Computed values

Q: What does HSE06 + Boltzmann transport with a constant relaxation time give for HfPtGa (P-62c) (r²SCAN geometry) (remark: the same calculation in r2SCAN missed its lab check on Hall coefficients for a constant mean free path; a component's sign depends on the scattering that is assumed; so anisotropic that a polycrystal's value can lie far from the mean)?
A: The normal Hall coefficient at 295 K (low field along a, negative for n-type conduction) is -6.47 ×10⁻¹⁰ m³/C, the ordinary weak-field Hall coefficient at 295 K with the field along the c axis (negative for electron-like carriers) is -19.4 ×10⁻¹⁰ m³/C and the 295 K ordinary Hall coeff. (low field, avg. over directions, − for electrons, + for holes) is -10.8 ×10⁻¹⁰ m³/C.

Task: estimate the LAK + Boltzmann transport with a constant mean free path result for η-MgZn2 (P6_3/mmc) (r²SCAN geometry) (remark: the same calculation in r2SCAN missed its lab check; a component's sign depends on the scattering that is assumed).
Answer: normal Hall coefficient at 295 K (low field along a, negative for n-type conduction) 6.94 ×10⁻¹⁰ m³/C, ordinary weak-field Hall coefficient at 295 K with the field along the c axis (negative for electron-like carriers) -1.10 ×10⁻¹⁰ m³/C and 295 K ordinary Hall coeff. (low field, avg. over directions, − for electrons, + for holes) 4.26 ×10⁻¹⁰ m³/C

Q: What does LAK + Boltzmann transport with a constant mean free path give for CaCu5 (P6/mmm) (r²SCAN geometry) (remark: the same calculation in r2SCAN missed its lab check)?
A: The normal Hall coefficient at 295 K (low field along a, negative for n-type conduction) is -0.833 ×10⁻¹⁰ m³/C, the ordinary weak-field Hall coefficient at 295 K with the field along the c axis (negative for electron-like carriers) is -2.41 ×10⁻¹⁰ m³/C and the 295 K ordinary Hall coeff. (low field, avg. over directions, − for electrons, + for holes) is -1.36 ×10⁻¹⁰ m³/C.

Q: What does HSE06 + Boltzmann transport with a constant relaxation time give for Ni3Te2 (P2_1/m) (r2SCAN-relaxed structure, b < a < c) (remark: the same calculation in r2SCAN missed its lab check on Hall coefficients for a constant mean free path; a component's sign depends on the scattering that is assumed)?
A: The 295 K ordinary Hall coeff. (low field, avg. over directions, − for electrons, + for holes) is 1.30 ×10⁻¹⁰ m³/C.

Q: What does PBEsol + Boltzmann transport with a constant mean free path give for CaPd2As2 (I4/mmm) (r²SCAN geometry) (remark: the same calculation in r2SCAN missed its lab check)?
A: The normal Hall coefficient at 295 K (low field along a, negative for n-type conduction) is -0.363 ×10⁻¹⁰ m³/C, the ordinary weak-field Hall coefficient at 295 K with the field along the c axis (negative for electron-like carriers) is -0.604 ×10⁻¹⁰ m³/C and the 295 K ordinary Hall coeff. (low field, avg. over directions, − for electrons, + for holes) is -0.444 ×10⁻¹⁰ m³/C.

Q: What does r2SCAN + spin-orbit coupling + Boltzmann transport with a constant relaxation time give for SrAu2Sn2 (P4/nmm) (r²SCAN geometry) (remark: the same calculation in r2SCAN missed its lab check on Hall coefficients for a constant mean free path)?
A: The normal Hall coefficient at 295 K (low field along a, negative for n-type conduction) is 4.87 ×10⁻¹⁰ m³/C, the ordinary weak-field Hall coefficient at 295 K with the field along the c axis (negative for electron-like carriers) is -1.92 ×10⁻¹⁰ m³/C and the 295 K ordinary Hall coeff. (low field, avg. over directions, − for electrons, + for holes) is 2.60 ×10⁻¹⁰ m³/C.

Q: What does r2SCAN + Boltzmann transport with a constant relaxation time give for MoCo2B4 (Immm) (r2SCAN structure, axes a < b < c) (remark: this method missed its lab check on Hall coefficients for a constant mean free path; a component's sign depends on the scattering that is assumed)?
A: The normal Hall coefficient at 295 K (low field along a, negative for n-type conduction) is -0.049 ×10⁻¹⁰ m³/C, the initial slope dρ_H/dB of the ordinary Hall resistivity for B ∥ b at 295 K (negative if electron-like) is -0.990 ×10⁻¹⁰ m³/C, the ordinary weak-field Hall coefficient at 295 K with the field along the c axis (negative for electron-like carriers) is 0.545 ×10⁻¹⁰ m³/C and the 295 K ordinary Hall coeff. (low field, avg. over directions, − for electrons, + for holes) is -0.165 ×10⁻¹⁰ m³/C.

Task: estimate the r2SCAN + Boltzmann transport with electron-phonon scattering result for ScAg4 (I4/m) (remark: this method missed its lab check on Hall coefficients for a constant mean free path).
Answer: normal Hall coefficient at 295 K (low field along a, negative for n-type conduction) 1.76 ×10⁻¹⁰ m³/C, ordinary weak-field Hall coefficient at 295 K with the field along the c axis (negative for electron-like carriers) -0.482 ×10⁻¹⁰ m³/C, 295 K ordinary Hall coeff. (low field, avg. over directions, − for electrons, + for holes) 1.01 ×10⁻¹⁰ m³/C and lattice-scattering-limited Hall mobility at 295 K based on averages over directions 10 cm²/(V s)

Task: estimate the HSE06 + Boltzmann transport with a constant relaxation time result for La2Zn3Ge6 (Cmcm) (r²SCAN geometry, c < a < b setting) (remark: the same calculation in r2SCAN missed its lab check on Hall coefficients for a constant mean free path; so anisotropic that a polycrystal's value can lie far from the mean).
Answer: normal Hall coefficient at 295 K (low field along a, negative for n-type conduction) -14.1 ×10⁻¹⁰ m³/C, initial slope dρ_H/dB of the ordinary Hall resistivity for B ∥ b at 295 K (negative if electron-like) 13.3 ×10⁻¹⁰ m³/C, ordinary weak-field Hall coefficient at 295 K with the field along the c axis (negative for electron-like carriers) -20.8 ×10⁻¹⁰ m³/C and 295 K ordinary Hall coeff. (low field, avg. over directions, − for electrons, + for holes) -7.19 ×10⁻¹⁰ m³/C

Q: What does PBEsol + Boltzmann transport with a constant mean free path give for CaZnSn (P6_3mc) (r²SCAN geometry) (remark: the same calculation in r2SCAN missed its lab check; the mean Hall coefficient's sign depends on the scattering that is assumed)?
A: The normal Hall coefficient at 295 K (low field along a, negative for n-type conduction) is -1.44 ×10⁻¹⁰ m³/C, the ordinary weak-field Hall coefficient at 295 K with the field along the c axis (negative for electron-like carriers) is -12.5 ×10⁻¹⁰ m³/C and the 295 K ordinary Hall coeff. (low field, avg. over directions, − for electrons, + for holes) is -5.12 ×10⁻¹⁰ m³/C.

Q: What does r2SCAN + Boltzmann transport with a constant mean free path give for Y3InC (Pm-3m) (r2SCAN structure) (remark: this method missed its lab check; its Fermi surface is small, so slight doping could change this greatly)?
A: The normal Hall coefficient at 295 K (low field, negative for n-type conduction) is -194 ×10⁻¹⁰ m³/C.

Task: estimate the PBEsol + Boltzmann transport with a constant relaxation time result for rutile-type IrO2 (r²SCAN geometry) (remark: the same calculation in r2SCAN missed its lab check on Hall coefficients for a constant mean free path).
Answer: normal Hall coefficient at 295 K (low field along a, negative for n-type conduction) 2.49 ×10⁻¹⁰ m³/C, ordinary weak-field Hall coefficient at 295 K with the field along the c axis (negative for electron-like carriers) -1.11 ×10⁻¹⁰ m³/C and 295 K ordinary Hall coeff. (low field, avg. over directions, − for electrons, + for holes) 1.29 ×10⁻¹⁰ m³/C